- solid C12H36AsClN2Si4 (SMILES C[Si](C)(C)N([As](Cl)N([Si](C)(C)C)[Si](C)(C)C)[Si](C)(C)C), Pbca molecular crystal, 8 f.u. per primitive cell: rev-vdW-DF2 d_avg(As–Cl) 2.312 Å, d_avg(As–N) 1.883 Å, d_avg(Si–N) 1.780 Å, d_avg(Si–C) 1.882 Å, shortest nonbonded H...H distance between molecules 2.10 Å, intermolecular d_min(Cl···H) 2.91 Å